DFT results

- amorphous In-Ga-Zn oxide (In:Ga:Zn = 1:3:2), O atom (bonded to 2 Ga; 2.95 Å from the defect) at interstitial H (charge -1; as H on metal; nearest metals Ga at 1.5 Å, Zn at 2.6 Å, Ga at 3.0 Å, Ga at 3.0 Å and Ga at 3.1 Å): HSE06 on r2SCAN geometries (remark: such values missed their lab check; a learned potential made the glass; usually not the lowest form at this charge; the sign means little, as η is near 1) C_Q(¹⁷O) -5.52 MHz
- amorphous gallium zinc oxide with an atomic Ga:Zn ratio of 1:2, O atom (bonded to 1 Ga and 3 Zn; 3.09 Å from the defect) at interstitial H (charge +1; as a hydroxyl; nearest metals Zn at 2.5 Å, Zn at 2.5 Å, Zn at 2.7 Å, Zn at 2.9 Å and Zn at 3.2 Å): LAK on r2SCAN geometries (remark: such values missed their lab check; a learned potential made the glass; includes a lasting rearrangement of the glass) C_Q(¹⁷O) 1.96 MHz
- amorphous In-Zn oxide (In:Zn = 1:5), O atom (bonded to 2 In and 2 Zn at 1.95 to 2.30 Å), defect-free, quenched sample 1: HSE06 on r2SCAN geometries (remark: such values missed their lab check; a learned potential made the glass) C_Q(¹⁷O) 2.62 MHz
- amorphous InGaZnO4, O atom (bonded to 1 Ga and 3 Zn at 1.82 to 2.16 Å), defect-free, quenched sample 5: r2SCAN with semicore states (remark: such values missed their lab check; a learned potential made the glass) C_Q(¹⁷O) -2.37 MHz
- amorphous In-Ga-Zn-O (In:Ga:Zn = 3:1:1), O atom (of a hydroxyl; neighbours Zn at 1.99 Å (which has 4 O), In at 2.13 Å (5 O), Zn at 2.41 Å (5 O); H at 1.000 Å; 1.0 Å from the defect) at interstitial H (charge +1; as a hydroxyl; nearest metals Zn at 2.4 Å, Zn at 2.4 Å, In at 2.6 Å, Zn at 2.8 Å and Zn at 2.9 Å): DFT (r2SCAN) (remark: such values missed their lab check; a learned potential made the glass; the sign means little, as η is near 1) C_Q(¹⁷O) 3.91 MHz, asymmetry ηQ of the quadrupole coupling tensor 0.90
- amorphous In-Ga oxide (In:Ga = 3:1), O atom (bonded to 2 In and 1 Ga; 2.89 Å from the defect) at interstitial H (charge +1; as a hydroxyl; nearest metals In at 2.7 Å, In at 2.8 Å, In at 2.8 Å, Ga at 3.0 Å and In at 3.2 Å): LAK on r2SCAN geometries (remark: such values missed their lab check; a learned potential made the glass; includes a lasting rearrangement of the glass) C_Q(¹⁷O) 5.45 MHz
- amorphous In-Ga oxide (In:Ga = 1:5), O atom (bonded to 3 Ga; 1.87 Å from the defect) at an O vacancy holding one H (charge -1; as H on metal; the missing O was bonded to 3 Ga; nearest metals Ga at 1.6 Å, In at 1.8 Å, Ga at 2.1 Å, Ga at 3.1 Å and Ga at 3.4 Å): LAK on r2SCAN geometries (remark: such values missed their lab check; a learned potential made the glass; metals trap two of the electrons, and in HSE06 such forms are almost never as stable as charge +1) C_Q(¹⁷O) 5.27 MHz
- amorphous In-Ga-Zn-O (In:Ga:Zn = 1:1:2), O atom (bonded to 1 In, 2 Ga and 1 Zn at 1.94 to 2.22 Å), sample 1, generated by quenching, no defect introduced: HSE06 on r2SCAN geometries (remark: such values missed their lab check; a learned potential made the glass) C_Q(¹⁷O) -1.54 MHz
- amorphous In-Ga-Zn oxide (In:Ga:Zn = 3:1:2), O atom (neighbours Ga at 1.85 Å (which has 4 O), In at 2.08 Å (5 O), In at 2.10 Å (6 O); 2.51 Å from the defect) at interstitial H (charge -1; as H on metal; nearest metals In at 1.8 Å, In at 2.1 Å, Zn at 2.6 Å, Ga at 3.1 Å and In at 3.2 Å): DFT (r2SCAN) (remark: such values missed their lab check; a learned potential made the glass; usually not the lowest form at this charge) C_Q(¹⁷O) 5.06 MHz, asymmetry ηQ of the quadrupole coupling tensor 0.21
- amorphous In-Ga-Zn-O (In:Ga:Zn = 5:1:3), O atom (bonded to 2 In and 1 Zn; 3.50 Å from the defect) at interstitial H (charge -1; as a hydroxyl; nearest metals Zn at 2.7 Å, In at 2.8 Å, In at 2.8 Å, In at 2.8 Å and Zn at 2.9 Å): DFT (r2SCAN) (remark: such values missed their lab check; a learned potential made the glass; it may ionize in a larger cell; metals trap two of the electrons, and in HSE06 such forms are almost never as stable as charge +1; includes a lasting rearrangement of the glass) C_Q(¹⁷O) 5.16 MHz, asymmetry ηQ of the quadrupole coupling tensor 0.35
- amorphous indium zinc oxide with an atomic In:Zn ratio of 2:1, O atom (bonded to 4 In at 2.13 to 2.26 Å), sample 1, generated by quenching, no defect introduced: DFT (r2SCAN) (remark: such values missed their lab check; a learned potential made the glass) C_Q(¹⁷O) 1.24 MHz, asymmetry ηQ of the quadrupole coupling tensor 0.45
- amorphous In-Ga-Zn-O (In:Ga:Zn = 1:3:6), O atom (bonded to 1 In and 3 Zn; 3.39 Å from the defect) at interstitial H (charge +1; as a hydroxyl; nearest metals Zn at 2.5 Å, In at 2.5 Å, Zn at 2.8 Å, In at 2.8 Å and Zn at 2.8 Å): DFT (r2SCAN) (remark: such values missed their lab check; a learned potential made the glass) C_Q(¹⁷O) -2.29 MHz, asymmetry ηQ of the quadrupole coupling tensor 0.68